{"compound": "Fe2Pt3Mn2", "space_group": "#12", "method": "DFT-r2SCAN", "remark": "not the ground state", "net magnetic moment [μB per atom]": 2.15}
{"compound": "Cs2TiClBr5", "space_group": "#107", "method": "DFT-r2SCAN", "remark": "doubtful", "mean electron effective mass [electron masses]": 2.34}
{"compound": "Ti2MoGe2Si4", "space_group": "C222", "method": "LAK", "density of states within about 0.2 eV of the Fermi level [states/eV per atom]": 0.277}
{"compound": "C28H20N2O2S2", "space_group": "P21/c", "system": "at 2 GPa", "method": "r2SCAN+rVV10", "theoretical smallest direct gap [eV]": 1.358}
{"compound": "PbCuO2", "space_group": "#65", "method": "DFT-r2SCAN", "density of states within about 0.2 eV of the Fermi level [states/eV per atom]": 0.344}
{"compound": "Fe2Pt7", "space_group": "#162", "system": "uniaxially strained by +1.5% along [0001], zero transverse strain", "method": "MS2", "net magnetic moment [μB per atom]": 0.97}
{"compound": "TaTi4S7Se3", "space_group": "#156", "method": "rev-vdW-DF2", "density of states within about 0.4 eV of the Fermi level [states/eV per atom]": 0.364}
{"compound": "GaAl5P6", "space_group": "#157", "method": "HSE06@PBE", "theoretical smallest direct gap [eV]": 2.932}